DFT results

tetragonal PbTiO3 (P4mm), point defect S(O), 1b site, CN = 1 (Ti), d_avg = 1.76 Å by HSE06 -> nearest-neighbour S–O distance, charge state +6 1.51 angstrom, Δr(S) from the lattice site, q = +6 2.08 angstrom, nearest-neighbour S–Ti distance, charge state 0 2.27 angstrom, Δr(S) from the lattice site, q = 0 0.04 angstrom
transfer of the cyclic ligand from Ru(cyclo[CH2CHCHCHCHCH])* to the Al-terminated RuAl(100) surface, leaving a bare Ru adatom by optB88-vdW//rev-vdW-DF2 (remark: the same calculation in rev-vdW-DF2 missed its lab check; DFT didn't follow the whole path) -> activation barrier relative to the adsorbed reactant 2.06 eV
gas-phase abstraction reaction of YCl3 with SiH3 to give YCl2 and SiH3Cl by ωB97M-V//ωB97X-D3(BJ) (remark: this method missed its lab check on transition metals' reaction enthalpies) -> molar reaction enthalpy Δ_rH at T = 298 K 55.0 kJ mol⁻¹, reaction free energy ΔG at 100 °C and 1 bar 53.6 kJ mol⁻¹, reaction free energy ΔG at 200 °C and 1 bar 52.8 kJ mol⁻¹, reaction free energy ΔG at 300 °C and 1 bar 52.0 kJ mol⁻¹, reaction free energy ΔG at 400 °C and 1 bar 51.2 kJ mol⁻¹
gas-phase DI channel e⁻ + CoCl(CO)2 → 2e⁻ + Co(CO)2⁺ + Cl by r²SCAN-D4//ωB97X-D3(BJ) (remark: not checked against measurements) -> thermochemical threshold E_th(0 K) 11.24 eV
monoclinic HfO2, (V(Hf)–H(i)) defect complex, charge -3, atom: O with 3 Hf at 2.03 to 2.15 Å, 2.4 Å from the defect by PBEsol ΔSCF on r²SCAN geometries (remark: such values missed their lab check) -> O 1s core-level shift relative to the same site in the perfect crystal -1.33 eV, O 1s XPS chemical shift vs. the mean of all oxygen sites in the defect-free crystal -1.09 eV
HfZrO4 (P2_1), point defect B(i), ordered phase of the alloy by r²SCAN with HSE06 band edges (remark: a lower state may be missing; such peaks were too low in GaN) -> peak emission energy E_em for hole capture at charge +1 (if radiative) 2.36 eV
Ir(111) with a terrace F coverage of 3.9 nm⁻², etch step *IrF5 + *F → IrF6(g) (the Ir is an adatom, and takes F from the terrace), 1.02 nm^2 surface supercell by RPBE//r²SCAN+rVV10 (remark: not checked against measurements; the open-shell product is less sure) -> energy of reaction with the products at infinite separation 0.75 eV, desorption energy of the gas-phase product from its most stable adsorbed configuration found 0.78 eV
interstitial oxygen in amorphous indium gallium zinc oxide (In:Ga:Zn = 1:4:1), at a site where it rests at charge 0 as a peroxide ion, with O bonded to In at 2.17 Å, In at 2.23 Å, and O bonded to Ga at 1.93 Å, Ga at 2.02 Å, Fermi level at the conduction band minimum, against ½O2 by HISS (remark: a learned potential made the glass; not checked against measurements, and a related check on crystals missed; a single hole may be bound too weakly; one site in one model) -> defect formation energy, q = -1 -0.36 eV